Q: What does r2SCAN ΔSCF on r2SCAN+rVV10 geometries give for a Cl atom (bonded to Hf; accepting an H bond from O; one of 2 alike) of intact adsorbed HfCl4 on OH-terminated α-Al2O3(0001) with terminal and bridging OH densities of 5.1 and 5.1 nm⁻², respectively (surface coverage 0.73 nm⁻²) (remark: its lab check passed, but had no case like this; a bond of the surface opens)?
A: The Cl 2p3/2 core ionization energy (relative to the vacuum level of the surface with no adsorbate, calibrated using one experimental peak) is 204.87 eV.

Q: What does RPBE ΔSCF on r2SCAN+rVV10 geometries give for a Cl atom (bonded to 3 Ta of the surface) of reacted SiMe3Cl (split into C3H9Si (on Ta) and Cl (on Ta)) on bare Ta(110) (coverage 0.81 per nm²) (remark: its lab check passed, but had no case like this; other products may be lower)?
A: The Cl 2p3/2 BE (vs. EF, one-point calibration to experiment) is 199.81 eV.

Q: What does HSE06 ΔSCF on r2SCAN+rVV10 geometries give for a Cl atom (bonded to Mo, and to Ge of the surface; one of 4 alike) of intact adsorbed MoOCl4 on bare Ge(100) slab with p(2×2) dimer buckling (surface coverage 0.78 nm⁻²) (remark: its lab check passed, but had no case like this; at best metastable, as a reacted form is lower)?
A: The Cl 2p3/2 core ionization energy (relative to the vacuum level of the surface with no adsorbate, calibrated using one experimental peak) is 203.88 eV.

Q: What does r2SCAN ΔSCF on r2SCAN+rVV10 geometries give for a Cl atom (in AlCl; bonded to Al) of reacted AlCl3 (split into AlCl (on N) and 2 × Cl (on Si)) on bare β-Si3N4(10-10) (coverage 0.76 per nm²) (remark: its lab check passed, but had no case like this; other products may be lower)?
A: The Cl 2p3/2 core ionization energy (relative to the vacuum level of the surface with no adsorbate, calibrated using one experimental peak) is 205.10 eV.

Q: What does r2SCAN ΔSCF on r2SCAN+rVV10 geometries give for a Cl atom (bonded to Mo, and to 2 Rh of the surface; one of 2 alike) of intact adsorbed MoCl5 on bare Rh(111) slab (surface coverage 1.01 nm⁻²) (remark: its lab check passed, but had no case like this; includes a rearrangement of the slab)?
A: The Cl 2p3/2 BE (vs. EF, one-point calibration to experiment) is 198.59 eV.

Q: What does PBEsol ΔSCF on r2SCAN+rVV10 geometries give for a Cl atom (bonded to Ta; Cl-Ta 2.26 Å) of intact adsorbed TaCl5 on (100)-oriented Si0.5Ge0.5 in the 2×1 dimer reconstruction with one chemisorbed H at every dimer atom (surface coverage 0.82 nm⁻²) (remark: its lab check passed, but had no case like this; one random arrangement of the alloy)?
A: The Cl 2p3/2 core ionization energy (relative to the vacuum level of the surface with no adsorbate, calibrated using one experimental peak) is 204.32 eV.

Q: What does HSE06 ΔSCF on r2SCAN+rVV10 geometries give for a Cl atom (in Cl2H2O2V; bonded to V) of the adsorbed product of the step O-VOCl2* + H2O → O-VCl2(OH)2* (earlier: VOCl3 binds at O-H and loses Cl as HCl) on (101) surface of α-cristobalite SiO2 with a single-silanol density of 4.9 nm⁻² (surface coverage 0.61 nm⁻²) (remark: its lab check passed, but had no case like this; the product may have lower forms)?
A: The Cl 2p3/2 core ionization energy (relative to the vacuum level of the surface with no adsorbate, calibrated using one experimental peak) is 205.32 eV.

Q: What does r2SCAN ΔSCF on r2SCAN+rVV10 geometries give for a Cl atom (bonded to S; one of 2 alike) of intact adsorbed SOCl2 on Ir(111)-(2×2) with 0.25 ML of O in fcc sites (surface coverage 0.98 nm⁻²) (remark: at best metastable, as a reacted form is lower)?
A: The Cl 2p3/2 BE (vs. EF, one-point calibration to experiment) is 197.91 eV.

Task: estimate the PBEsol ΔSCF on r2SCAN+rVV10 geometries result for a Cl atom (bonded to 2 Zr of the surface) of reacted SiH3Cl (split into SiH3 (on O) and Cl (on Zr)) on clean monoclinic ZrO2(-111) surface (surface coverage 0.75 nm⁻²) (remark: its lab check passed, but had no case like this; other products may be lower).
Answer: Cl 2p3/2 core ionization energy (relative to the vacuum level of the surface with no adsorbate, calibrated using one experimental peak) 203.30 eV

Task: estimate the PBEsol ΔSCF on r2SCAN+rVV10 geometries result for a Cl atom (no bond to the surface; accepting 3 H bonds from O) of reacted ZrCl4 (split into Cl3Zr (on O) and Cl (with no bond to the surface)) on silicon (111) surface with one OH bonded to every outermost atom (surface coverage 0.87 nm⁻²) (remark: its lab check passed, but had no case like this; an idealized termination; other products may be lower).
Answer: Cl 2p3/2 core ionization energy (relative to the vacuum level of the surface with no adsorbate, calibrated using one experimental peak) 202.17 eV

Q: What does r2SCAN ΔSCF on r2SCAN+rVV10 geometries give for a Cl atom (in AlClHO; bonded to Al; accepting an H bond from O) of the adsorbed product of the step O-AlCl2* + H2O → O-AlCl(OH)* + HCl (earlier: AlCl3 monomer binds at O-H and loses Cl as HCl) on hydroxyl-covered hexagonal La2O3(0001) bearing 10.0 OH groups per square nanometer (surface coverage 0.83 nm⁻²) (remark: its lab check passed, but had no case like this; one of several forms of this termination; the surface is metastable, as it has a lower form; the product may have lower forms; a little less sure, as it converged slowly)?
A: The Cl 2p3/2 core ionization energy (relative to the vacuum level of the surface with no adsorbate, calibrated using one experimental peak) is 203.00 eV.

Q: What does r2SCAN ΔSCF on r2SCAN+rVV10 geometries give for a Cl atom (bonded to Hf) of intact adsorbed HfCl4 on clean monoclinic HfO2(001) surface (surface coverage 0.95 nm⁻²) (remark: its lab check passed, but had no case like this; the surface is metastable, as it has a lower form; partly dissociated, with a bond stretched by over 18%; a bond of the surface opens)?
A: The Cl 2p3/2 core ionization energy (relative to the vacuum level of the surface with no adsorbate, calibrated using one experimental peak) is 203.75 eV.